elementary step CH3O* + * → HCHO* + H* on Al3Ta(110) with Al termination; optB88-vdW//rev-vdW-DF2 (remark: the same calculation in rev-vdW-DF2 missed its lab check); energy barrier for the surface reaction from the adsorbed initial state: 1.97 eV